[r2SCAN+rVV10] hydrogen-passivated silicon (110) surface outside the reaction site, reaction AsH3(g) → AsH2* + H* (dissociative adsorption) at two top atoms that face each other across a trough (bare Si and bare Si), A = 1.25 nm² per surface cell: zero-point vibrational energy (ZPVE) correction to the adsorption energy of the reactant before it reacts = 0.02 eV, zero-point correction to ΔE_rxn, from the separated reactants to the product = 0.07 eV
[r2SCAN+rVV10] MgF2(110), ligand transfer F* + HBr → Br* + HF, which hands Br to a top Mg atom (originally bonded to 5 F), surface area of 1.58 nm² per cell: ΔZPE_ads (before reaction) = 0.04 eV